Crystal & Symmetry & Case & Functional & Result \\
\hline
ScAlTa2O8 & P2 & on the lattice of LuAlTa2O8 & PBEsol & nearest-neighbor distance averaged over all atoms 1.952 Å; average of the 6 shortest interatomic distances from the Sc site 2.118 Å \\
Y3Pd2Mg & P4/mmm & on the lattice of Y3Pd2Al & r2SCAN+rVV10 & density of states N(E) averaged over approximately EF ± 0.2 eV 0.653 states/eV per atom \\